With harmonic transition-state theory on r2SCAN+rVV10//rev-vdW-DF2, we obtain for the loss of one H atom from adsorbed CH3OH to the Ru(10-15) surface, leaving CH2OH* and H*, at an oxygen precoverage of 8.9 atoms per nm² (supercell area of 1.35 nm²) (remark: the same calculation in rev-vdW-DF2 missed its lab check on clean surfaces' barriers; the layer rearranges into a higher form than its reference, and a lower one may exist; the search may have missed a lower arrangement of the layer; any barrier to entering the layer is left out) a log10 of the reactive sticking coefficient at 300 °C, neglecting site blocking by the layer of -3.5.